Q: What does r²SCAN+D3(BJ) give for LiBa5Nb4O15 (R-3m)?
A: The formation energy is -3.18 eV per atom.

Task: estimate the hybrid DFT (HSE06) result for Cd3Hg4STe6 (Cm, #8).
Answer: formation energy -0.40 eV per atom

Task: estimate the MACE-MPA-0 (machine-learned potential) result for Sr3Co2O4Cl2 (I4/mmm, #139).
Answer: volume 16.8 Å³ per atom

Q: What does HISS give for the (10-11) surface of Pd2AuBi4 (R-3m) (11.8 Å film) (remark: doubtful: it includes the strain energy of another functional's geometry)?
A: The surface energy is 0.46 J/m².